Task: estimate the PET-OMAD-S+D3(BJ) (machine-learned potential) result for the (100) surface of CdHg4S2Se3 (Imm2) (8.5 Å film).
Answer: surface energy σ 0.4 J m⁻²